Calculated properties

Within LC-ωPBE-D3(BJ)/SMD//B3LYP-D4, OH⁻ attack on a SiF3-GeH3 cluster representing SiGe with Si–Ge bond rupture in aqueous medium (plus 3 explicit H2O, etchant conc. 1 M, proceeding associatively) (remark: this method missed its lab check; in ωB97M-V/SMD it lies below a neighboring minimum, so is no barrier from that side) is found to have a relative Gibbs energy of TS2 (2 H transfers, 25 °C, separated reactants = 0) of 14.6 kJ mol⁻¹ and a free energy of the fifth transition state (hydrogen transfer) with respect to the isolated reactants at 25 °C of -28.2 kJ mol⁻¹.
Within ωB97M-V/C-PCM//B3LYP-D4, the aqueous cleavage of the Si-Ge bond of Si(OSiH3)2(GeH3)-GeH3 (a cluster model of SiGe under its native oxide) by water (in neat water with 3 additional explicit waters, direct route without adduct formation) (remark: this method missed its lab check; in ωB97M-V/SMD it lies below a neighboring minimum, so is no barrier from that side) is found to have a relative Gibbs energy of TS2 (hydrogen transfer, 25 °C, separated reactants as zero) of 52.3 kJ mol⁻¹.
aqueous Si–N cleavage in a silicon nitride cluster model (ring Si(NH2)2NH(SiH2NH)2, site Si(NH2)2-NH, etchant HF) (plus 3 explicit H2O, etchant conc. 1 M, proceeding associatively) was studied in r2SCAN-D4/SMD//B3LYP-D4 (remark: this method missed its lab check; in ωB97M-V/SMD it lies below a neighboring minimum, so is no barrier from that side), where its relative Gibbs energy of TS2 (hydrogen transfer, 25 °C, separated reactants as zero) equals -4.4 kJ mol⁻¹ and its Gibbs free energy change at 25 °C on going from the separated reactants to transition state 4 (breaking of the Si-N bond) equals -10.3 kJ mol⁻¹.
Within ωB97M-V/C-PCM//B3LYP-D4, the reaction of SiF3-NH2 (SiN cluster model) with liquid water to break the Si-N bond (neat H₂O, associative path, 3 added explicit H₂O) (remark: this method missed its lab check; in ωB97M-V/SMD it lies below a neighboring minimum, so is no barrier from that side) is found to have a relative Gibbs energy of TS2 (hydrogen transfer, 25 °C, separated reactants as zero) of 23.0 kJ mol⁻¹ and a TS3 Gibbs energy vs. free reactants (2 H transfers, 25 °C) of 22.3 kJ mol⁻¹.
Within r2SCAN-D4/SMD//B3LYP-D4, aqueous Si–N bond cleavage in Si(NH2)2F-N(SiH3)2 (Si3N4 cluster model) by H2O with the assistance of H3PO4 (plus 3 explicit H2O, etchant conc. 1 M, proceeding associatively) (remark: this method missed its lab check; in ωB97M-V/SMD it lies below a neighboring minimum, so is no barrier from that side) is found to have a relative Gibbs energy of TS2 (hydrogen transfer, 25 °C, separated reactants as zero) of -9.1 kJ mol⁻¹ and a free energy of the fifth transition state (hydrogen transfer) with respect to the isolated reactants at 25 °C of -62.9 kJ mol⁻¹.
Within DLPNO-CCSD(T)/CBS//B3LYP-D4 plus ωB97M-V/SMD solvation, the aqueous cleavage of the Si-O bond of SiH2(SiH3)-OH (a cluster model of silicon) by HF with H3O⁺ (reactants plus 3 explicit H2O, preformed etchant complex conc. 1 M, associative mechanism) (remark: this method missed its lab check; no saddle was found, so a constrained structure stands in for it) is found to have a Gibbs free energy change ΔG on going from the separated reactants to the second TS (Si–O scission) at 25 °C of 9.8 kJ mol⁻¹.
Within ωB97M-V/C-PCM//B3LYP-D4, the reaction of Si(NHSiH3)F2-NHSiH3 (SiN cluster model) with liquid water to break the Si-N bond (neat H₂O, associative path, 3 added explicit H₂O) (remark: this method missed its lab check; in ωB97M-V/SMD it lies below a neighboring minimum, so is no barrier from that side) is found to have a relative Gibbs energy of TS2 (hydrogen transfer, 25 °C, separated reactants as zero) of 36.6 kJ mol⁻¹ and a G(TS3, H transfer) − G(isolated reactants) at 25 °C of 39.5 kJ mol⁻¹.
Within LC-ωPBE-D3(BJ)/SMD//B3LYP-D4, the aqueous GeH3-H + OH⁻ reaction (Ge-H bond broken) (plus 3 explicit H2O, etchant conc. 1 M, proceeding associatively) (remark: this method missed its lab check; no saddle was found, so a constrained structure stands in for it) is found to have a Gibbs free energy change ΔG on going from the separated reactants to the second TS (Ge–H scission) at 25 °C of 124.5 kJ mol⁻¹.
the reaction of Si(NHSiH3)3-NH2 (SiN cluster model) with liquid water to break the Si-N bond (neat H₂O, associative path, 3 added explicit H₂O) was studied in ωB97M-V/C-PCM//B3LYP-D4 (remark: this method missed its lab check; in ωB97M-V/SMD it lies below a neighboring minimum, so is no barrier from that side), where its Gibbs free energy change ΔG on going from the separated reactants to the second TS (Si–N scission) at 25 °C equals 3.6 kJ mol⁻¹.
the reaction of Si(NH2)2F-NHSiH3 (SiN cluster model) with liquid water to break the Si-N bond (1 further explicit water, in pure water, associative path) was studied in DLPNO-CCSD(T)/CBS//B3LYP-D4 plus ωB97M-V/SMD solvation (remark: this method missed its lab check; in ωB97M-V/SMD it lies below a neighboring minimum, so is no barrier from that side), where its relative Gibbs energy of TS2 (hydrogen transfer, 25 °C, separated reactants as zero) equals 46.0 kJ mol⁻¹ and its G(TS3, H transfer) − G(isolated reactants) at 25 °C equals 47.6 kJ mol⁻¹.
hydrolysis of Si(OH)3–OSiF3 (a cluster mimicking SiO2) at the Si–O bond promoted by H3PO4(aq) (plus 3 explicit H2O, etchant conc. 1 M, proceeding associatively) was studied in LC-ωPBE-D3(BJ)/SMD//B3LYP-D4 (remark: this method missed its lab check; in ωB97M-V/SMD it lies below a neighboring minimum, so is no barrier from that side), where its relative Gibbs energy of TS2 (hydrogen transfer, 25 °C, separated reactants as zero) equals 55.1 kJ mol⁻¹.
the aqueous cleavage of the Ga-P bond of Ga(OH)2(H2O)-PH2 (a cluster model of GaP) by acid hydrolysis with H3O⁺ (2 further explicit waters, etchant at 1 mol/L, hydrolysis) was studied in LC-ωPBE-D3(BJ)/SMD//B3LYP-D4 (remark: this method missed its lab check; in ωB97M-V/SMD it lies below a neighboring minimum, so is no barrier from that side; the vibrations don't confirm a saddle; includes the metal's uptake of water; the metal may hold too few waters), where its Gibbs free energy change ΔG on going from the separated reactants to the second TS (Ga–P scission) at 25 °C equals -11.1 kJ mol⁻¹.
Within ωB97M-V/SMD//B3LYP-D4, the aqueous cleavage of the Si-N bond of Si(OH)3-NH2 (a cluster model of silicon nitride) by OH⁻ (no further explicit waters, etchant at 1 mol/L, associative path) (remark: this method missed its lab check; in ωB97M-V/SMD it lies below a neighboring minimum, so is no barrier from that side; with so few waters the separated reactants lie too high, so the etchant seems too reactive) is found to have a Gibbs free energy change ΔG on going from the separated reactants to the second TS (Si–N scission) at 25 °C of -21.5 kJ mol⁻¹.
Within ωB97M-V/C-PCM//B3LYP-D4, the aqueous cleavage of the Si-O bond of Si(OH)3-OZr(OH)3 (a cluster model of a silicate of Zr) by OH⁻ (3 further explicit waters, etchant at 1 mol/L, associative path) (remark: this method missed its lab check; in ωB97M-V/SMD it lies below a neighboring minimum, so is no barrier from that side; includes the metal's uptake of water; the metal may hold too few waters; forms with a further bridge, which can be much lower, were left out) is found to have a relative Gibbs energy of TS2 (hydrogen transfer, 25 °C, separated reactants as zero) of -32.2 kJ mol⁻¹.
Within LC-ωPBE-D3(BJ)/SMD//B3LYP-D4, the breaking of the Ge-H bond by aqueous OH⁻ in germanium modeled as the cluster GeH(GeH3)F-H (plus 3 explicit H2O, etchant conc. 1 M, proceeding associatively) (remark: this method missed its lab check; no saddle was found, so a constrained structure stands in for it) is found to have a Gibbs free energy change ΔG on going from the separated reactants to the second TS (Ge–H scission) at 25 °C of 102.7 kJ mol⁻¹.
Within LC-ωPBE-D3(BJ)/SMD//B3LYP-D4, the bond-cleaving attack of HF on the Si–O bond of the Si cluster model Si(SiH3)3-OH in water (plus 3 explicit H2O, etchant conc. 1 M, proceeding associatively) (remark: this method missed its lab check; in ωB97M-V/SMD it lies below a neighboring minimum, so is no barrier from that side) is found to have a relative Gibbs energy of TS2 at 25 °C (Si-O cleavage and 2 H transfers, separated reactants set to zero) of 63.6 kJ mol⁻¹.
the oxidation of the Si–H bond in the silicon cluster model Si(SiH3)F2–H by HO2⁻ in aqueous solution (3 more waters included explicitly, 1 mol dm⁻³ etchant, oxidation proceeds stepwise) was studied in ωB97M-V/C-PCM//B3LYP-D4 (remark: this method missed its lab check; probably too high, as this functional overestimates saddles with a long O-O bond), where its ΔG‡ of TS2 for H transfer with O–H formation, Si–H cleavage and O–O cleavage at 25 °C, measured from the separated reactants equals 18.9 kJ mol⁻¹.
acid hydrolysis of the Si–C bond in the low-k organosilicate cluster model Si(OSiH3)2(OH)-CH3 by aqueous H3O⁺ (reactants plus 3 explicit H2O, etchant conc. 1 M, dissociative mechanism) was studied in PBE0-D3(BJ)/SMD//B3LYP-D4 (remark: this method missed its lab check; in ωB97M-V/SMD it lies below a neighboring minimum, so is no barrier from that side; probably too high, as the hydronium must stay beside the bond), where its Gibbs energy of the second transition state relative to the separated reactants (Si-C forms and H transfer, 25 °C) equals 181.1 kJ/mol.
the aqueous cleavage of the Si-O bond of Si(CH(CH3)2)(OH)2-OSiH3 (a cluster model of a low-k film or a silane's monolayer) by HF (plus 3 explicit H2O, etchant conc. 1 M, proceeding associatively) was studied in ωB97M-V/C-PCM//B3LYP-D4 (remark: this method missed its lab check; in ωB97M-V/SMD it lies below a neighboring minimum, so is no barrier from that side), where its relative Gibbs energy of TS2 (hydrogen transfer, 25 °C, separated reactants as zero) equals 59.1 kJ mol⁻¹.
the borosilicate glass (BSG) wet-etch step in which aqueous HF2⁻ cleaves the B–O bond of the model cluster [B(OH)F2-OSiH3]⁻ (reactants plus 3 explicit H2O, etchant conc. 1 M, dissociative mechanism) was studied in ωB97M-V/SMD//B3LYP-D4 (remark: this method missed its lab check; no saddle was found, so a constrained structure stands in for it; continuum solvation is poor at so high a charge), where its G_rel(TS2) at 25 °C (B–F bond making, isolated reactants = 0) equals 86.4 kJ mol⁻¹.
the aqueous cleavage of the B-O bond of [B(OH)F2-OSiH3]⁻ (a cluster model of borosilicate glass) by H3PO4 (3 further explicit waters, etchant at 1 mol/L, dissociative path) was studied in r2SCAN-D4/SMD//B3LYP-D4 (remark: this method missed its lab check; no saddle was found, so a constrained structure stands in for it), where its G_rel(TS2) at 25 °C (B–O bond making, isolated reactants = 0) equals 48.2 kJ mol⁻¹.
Within r2SCAN-D4/SMD//B3LYP-D4, the aqueous SiH2(GeH3)-GeH3 + HCl reaction (Si–Ge cleavage, SiGe cluster model) (direct mechanism with no adduct intermediate, 3 additional explicit waters, preformed etchant complex at 1 mol/L) (remark: this method missed its lab check; in ωB97M-V/SMD it lies below a neighboring minimum, so is no barrier from that side) is found to have a relative Gibbs energy of TS2 (hydrogen transfer, 25 °C, separated reactants as zero) of 113.1 kJ mol⁻¹.
Within DLPNO-CCSD(T)/CBS//B3LYP-D4 plus ωB97M-V/SMD solvation, the aqueous cleavage of the Si-Ge bond of SiH3-GeH3 (a cluster model of SiGe) by water (3 further explicit waters, in pure water, direct path with no adduct) (remark: this method missed its lab check; in ωB97M-V/SMD it lies below a neighboring minimum, so is no barrier from that side) is found to have a relative Gibbs energy of TS2 (2 H transfers, 25 °C, separated reactants = 0) of 99.1 kJ mol⁻¹.
the aqueous cleavage of the Si-Sb bond of SiH2(OH)-SbH2 (a cluster model of antimony-doped silicon) by HF (plus 3 explicit H2O, etchant conc. 1 M, proceeding associatively) was studied in ωB97M-V/C-PCM//B3LYP-D4 (remark: this method missed its lab check; in ωB97M-V/SMD it lies below a neighboring minimum, so is no barrier from that side), where its Gibbs free energy change ΔG on going from the separated reactants to the second TS (Si–Sb scission) at 25 °C equals 43.4 kJ mol⁻¹ and its G(TS3, H transfer) − G(isolated reactants) at 25 °C equals 25.7 kJ mol⁻¹.